First-principles data

Crystal  Symmetry  System  Method  Maximum local spin moment [μ_B]
Mo<sub>3</sub>VTe<sub>8</sub>  P-6m2, no. 187  (0001) plane strained biaxially by +1.5%  DFT (LDA)  0.880